First-principles data

Formula; Space group; Method; Result
KFePdF6; P4mm; r²SCAN+U; calculated electronic band gap 0.15 eV
CoTiF8; Cm; r²SCAN+U; atomic volume 12.9 Å3/atom